CsRbSb2Se4 (C2) was studied in r²SCAN+SOC, where its r2SCAN+SOC band gap equals 1.68 eV.